DFT results

| crystal | case | theory | distance from the W solute to the nearest Ru atom [Å] | distance from the W solute to the nearest Al atom [Å] | atoms-in-molecules (AIM) charge of the W solute atom [e] | magnetic moment of the W solute (Hirshfeld) [μ_B] | atomic volume of the W solute (Voronoi) [Å3] |
|---|---|---|---|---|---|---|---|
| Al-site W at the [1-10] symmetric tilt Σ3 (111) grain boundary in CsCl-type RuAl | lowest-energy site, one solute atom per 0.62 nm² | r2SCAN | 2.50 | 3.00 | 0.86 | 0.00 | 14.6 |